DFT results

[transition-state theory on rev-vdW-DF2//r²SCAN+rVV10] Si₀.₅Ge₀.₅(100) with OH on each dimer's Si and H on its Ge, on alternate sides of the row, reaction Ge-H* + MoCl5 → Ge-MoCl4* + HCl at a full inhibitor layer of (dimethylamino)trimethylsilane (bound by SiMe3(NMe2) + H* → SiC3H9* + C2H7N; 3.3 per nm²), lateral cell area 1.22 nm², under 10 Pa of gas (remark: not checked against measurements; an electron may have moved between the precursor and the surface; from a constrained structure, not a true saddle; one random arrangement of the alloy; the final products' energy is unknown; with estimated vibrations): log₁₀ of the net reaction rate per surface site (s⁻¹) at 250 °C, side reactions ignored = -33.5, log₁₀ of the net reaction rate per surface site (s⁻¹) at 400 °C, side reactions ignored = -26.1, log₁₀ of the net reaction rate per surface site (s⁻¹) at 550 °C, side reactions ignored = -21.3
[transition-state theory on rev-vdW-DF2//r²SCAN+rVV10] clean Cu(111), reaction Ru(EtCp)(dmpd) → Ru(dmpd)* + EtCp* (Ru(EtCp)(dmpd) = (2,4-dimethylpentadienyl)(ethylcyclopentadienyl)ruthenium) at a full inhibitor layer of aniline (bound by aniline → C6H6N* + ½ H2; 5.4 per nm²), lateral cell area 1.48 nm², under 10 Pa of gas (remark: not checked against measurements; a surface atom is drawn up, over an unknown barrier; from a constrained structure, not a true saddle; the final products' energy is unknown; with estimated vibrations): log₁₀ of the net reaction rate per surface site (s⁻¹) at 150 °C, side reactions ignored = -34.6, log₁₀ of the net reaction rate per surface site (s⁻¹) at 250 °C, side reactions ignored = -28.2, log₁₀ of the net reaction rate per surface site (s⁻¹) at 350 °C, side reactions ignored = -23.9
[transition-state theory on r²SCAN+rVV10] clean Ru(0001), reaction Co(CO)3(NO) → Co(CO)3* + NO* at a full inhibitor layer of (dimethylamino)trimethylsilane (bound by SiMe3(NMe2) → SiC5H14N* + ½ H2; 1.9 per nm²), lateral cell area 1.57 nm², under 10 Pa of gas (remark: not checked against measurements; from a constrained structure, not a true saddle; the inhibitors move aside, over an unknown barrier; the rate leaves out the wait in a deeper state, so may be far too fast; the top may be a constrained point on the way into the layer; with estimated vibrations): log₁₀ of the net reaction rate per surface site (s⁻¹) at 150 °C, side reactions ignored = -5.3, log₁₀ of the net reaction rate per surface site (s⁻¹) at 250 °C, side reactions ignored = -4.4, log₁₀ of the net reaction rate per surface site (s⁻¹) at 350 °C, side reactions ignored = -3.8
[transition-state theory on ωB97M-V//r²SCAN+rVV10] aminated monoclinic HfO2(001), with 3.8 bridging NH2 and 3.8 bridging OH per nm², reaction C4H9S* → C4H8 + S* + H* at a full inhibitor layer of butanethiol (bound by BuSH + NH2* → C4H9S* + NH3; 3.8 per nm²), 1.06 nm² cell (remark: r2SCAN+rVV10 missed its lab check on layers' densities and losses; a higher saddle may lie on the way; other bonds change too; the slab has a lower form; with estimated vibrations): log₁₀ of the net reaction rate per surface site (s⁻¹) at 150 °C, side reactions ignored = -25.4, log₁₀ of the net reaction rate per surface site (s⁻¹) at 250 °C, side reactions ignored = -17.9, log₁₀ of the net reaction rate per surface site (s⁻¹) at 350 °C, side reactions ignored = -12.9, log₁₀ of the net reaction rate per surface site (s⁻¹) at 450 °C, side reactions ignored = -9.2
[transition-state theory on optB88-vdW//r²SCAN+rVV10] amorphous SiO2 with 4.1 OH per nm², reaction [C7H5O2]* + MoCl5 → Cl* + [C7H5O2]MoCl4 at a full inhibitor layer of benzoic acid (bound by PhCOOH + OH* → C7H5O2* + H2O; 3.4 per nm²), less one molecule per cell,, 1.45 nm² cell, gas at 10 Pa (remark: not checked against measurements; one patch of a glass that a learned potential made; the slab has a lower form; with estimated vibrations): log₁₀ of the net reaction rate per surface site (s⁻¹) at 250 °C, side reactions ignored = -7.9, log₁₀ of the net reaction rate per surface site (s⁻¹) at 400 °C, side reactions ignored = -6.3, log₁₀ of the net reaction rate per surface site (s⁻¹) at 550 °C, side reactions ignored = -5.4
[transition-state theory on r²SCAN+rVV10] bare TiN(100), reaction [C12H28NSi]* + Ru(EtCp)2 → EtCp* + [C12H28NSi]Ru(EtCp)* (Ru(EtCp)2 = bis(ethylcyclopentadienyl)ruthenium) at a full inhibitor layer of (dimethylamino)dimethyl(octyl)silane (bound by SiMe2(nOct)(NMe2) → SiC12H28N* + ½ H2; 1.1 per nm²), 1.78 nm² cell, gas at 10 Pa (remark: not checked against measurements; from a constrained structure, not a true saddle; its electronic state is in doubt; the final products' energy is unknown; with estimated vibrations): log₁₀ of the net reaction rate per surface site (s⁻¹) at 150 °C, side reactions ignored = -56.9, log₁₀ of the net reaction rate per surface site (s⁻¹) at 250 °C, side reactions ignored = -46.2, log₁₀ of the net reaction rate per surface site (s⁻¹) at 350 °C, side reactions ignored = -38.9
[transition-state theory on rev-vdW-DF2//r²SCAN+rVV10] clean W(110), reaction MoCl5 → MoCl5* (between the inhibitors) at a full inhibitor layer of butanethiol (bound by BuSH → C4H9S* + ½ H2; 6.1 per nm²), less one molecule per cell,, lateral cell area 1.48 nm², under 10 Pa of gas (remark: not checked against measurements; from a constrained structure, not a true saddle; the adsorbed precursor is ionized, so this holds only at about one per cell; the inhibitors move aside, over an unknown barrier; the reference layer relaxed to a lower form; the top may be a constrained point on the way into the layer; with estimated vibrations): log₁₀ of the net reaction rate per surface site (s⁻¹) at 250 °C, side reactions ignored = 3.9, log₁₀ of the net reaction rate per surface site (s⁻¹) at 400 °C, side reactions ignored = 4.1, log₁₀ of the net reaction rate per surface site (s⁻¹) at 550 °C, side reactions ignored = 3.8
[transition-state theory on rev-vdW-DF2//r²SCAN+rVV10] hydroxylated wurtzite ZnO(0001), with 5.6 bridging OH per nm², reaction Ru(tmm)(CO)3 → Ru(tmm)(CO)2* + CO (Ru(tmm)(CO)3 = tricarbonyl(trimethylenemethane)ruthenium) at a full inhibitor layer of (dimethylamino)trimethylsilane (bound by SiMe3(NMe2) + H* → SiC3H9* + C2H7N; 2.8 per nm²), 1.44 nm² cell, gas at 10 Pa (remark: not checked against measurements; a structure isn't fully relaxed; from a constrained structure, not a true saddle; the final products' energy is unknown; the polar slab has an unscreened field; with estimated vibrations): log₁₀ of the net reaction rate per surface site (s⁻¹) at 150 °C, side reactions ignored = -41.6, log₁₀ of the net reaction rate per surface site (s⁻¹) at 250 °C, side reactions ignored = -33.9, log₁₀ of the net reaction rate per surface site (s⁻¹) at 350 °C, side reactions ignored = -28.6
[transition-state theory on optB88-vdW//r²SCAN+rVV10] a-Al₂O₃ (7.2 OH/nm²), reaction O-H* + InCp → O-In* + CpH (InCp = (cyclopentadienyl)indium) at a full inhibitor layer of aniline (bound by aniline + OH* → C6H6N* + H2O; 4.5 per nm²), less one molecule per cell,, lateral cell area 1.11 nm², under 10 Pa of gas (remark: not checked against measurements; one patch of a glass that a learned potential made; the slab has a lower form; with estimated vibrations): log₁₀ of the net reaction rate per surface site (s⁻¹) at 150 °C, side reactions ignored = -3.6, log₁₀ of the net reaction rate per surface site (s⁻¹) at 250 °C, side reactions ignored = -2.9, log₁₀ of the net reaction rate per surface site (s⁻¹) at 350 °C, side reactions ignored = -2.4